## amorphous 1:1:4 indium-gallium-zinc oxide, O atom (bonded to 2 In and 2 Zn; 3.15 Å from the defect) at an O vacancy with one H 3.0 Å away (charge -1; as H on metal; the missing O was bonded to 1 In and 2 Zn; the metals nearest to the vacant site are In at 1.5 Å, Zn at 1.7 Å, Zn at 2.6 Å, Ga at 3.1 Å and Zn at 3.1 Å)
HSE06 on r²SCAN geometries results
remark: such values missed their lab check; a learned potential made the glass; metals trap two of the electrons, and in HSE06 such forms are almost never as stable as charge +1
quadrupole coupling C_Q of ¹⁷O: 2.95 MHz

## amorphous In-Zn-O with In:Zn = 1:2, O atom (bonded to 2 In and 2 Zn; 2.77 Å from the defect) at interstitial H (charge +1; as a hydroxyl; nearest metals Zn at 2.4 Å, Zn at 2.5 Å, In at 2.7 Å, In at 2.7 Å and Zn at 3.0 Å)
HSE06 on r²SCAN geometries results
remark: such values missed their lab check; a learned potential made the glass
quadrupole coupling C_Q of ¹⁷O: -3.86 MHz

## amorphous Ga-Zn-O with Ga:Zn = 2:1, O atom (bonded to 1 Ga and 2 Zn at 1.85 to 2.02 Å), sample 5, generated by quenching, no defect introduced
LAK on r²SCAN geometries results
remark: such values missed their lab check; a learned potential made the glass
quadrupole coupling C_Q of ¹⁷O: 6.01 MHz

## amorphous Ga-Zn-O with Ga:Zn = 1:5, O atom (bonded to 2 Ga and 2 Zn; 2.94 Å from the defect) at interstitial H (charge +1; as a hydroxyl; nearest metals Zn at 2.5 Å, Zn at 2.5 Å, Ga at 2.7 Å, Zn at 2.9 Å and Zn at 3.3 Å)
LAK on r²SCAN geometries results
remark: such values missed their lab check; a learned potential made the glass; the sign means little, as η is near 1
quadrupole coupling C_Q of ¹⁷O: 2.61 MHz